DFT results

At the PBE0-D3(BJ)//ωB97X-D3(BJ) level, gaseous MgH(NHMe) (name: hydrido(methylamido)magnesium) (remark: not checked against measurements) shows a vertical ionization energy of 7.90 eV, an adiabatic ionization energy of 7.61 eV, an adiabatic electron affinity of 0.32 eV and an anion vertical detachment energy of 0.82 eV. According to HSE06 on r2SCAN geometries, an In atom (bonded to 5 O; 3.33 Å from the defect) at interstitial H (charge -1; as H on metal; nearest metals Zn at 1.8 Å, In at 1.9 Å, Zn at 2.7 Å, Ga at 2.7 Å and In at 2.8 Å) in amorphous InGaZnO4 with a low mass density of 5.24 g cm⁻³ (remark: such values missed their lab check, which had only other elements; a learned potential made the glass; usually not the lowest form at this charge; includes a lasting rearrangement of the glass) has a quadrupole coupling C_Q of ¹¹⁵In of -250 MHz. At the r2SCAN+rVV10 level, rutile-structured TiO2 with Ti-site co-substitution of 2 Ga and 2 Ta per 8-f.u. supercell (energetically most favorable arrangement found, stress-free monoclinic cell (Cm), referred to ideal rutile axes with a ≤ b) (remark: this method missed its lab check; functionals disagree on whether it's polar; the cell is polar, so this may be a frozen ferroelectric's response; undoped rutile TiO2 comes out much too soft) shows a soft-mode frequency along a of 49 cm-1, a soft-mode frequency along b of 49 cm-1, a soft-mode frequency along c of 115 cm-1, a soft-mode share of the ionic permittivity along a of 0.59, a soft-mode share of the ionic permittivity along b of 0.59 and a soft-mode share of the ionic permittivity along c of 0.28. At the LDA on r2SCAN+rVV10 geometries level, a free-standing (11-20) film of 12 cation layers cut from wurtzite (P63mc) AlN (bare) (remark: not checked against measurements) shows a surface energy (mean of both faces) of 2.58 J/m2, an energy relative to the bulk wurtzite (P63mc) phase of 358.3 meV per cation and a magnitude of the difference between its faces' vacuum levels of 0.00 eV.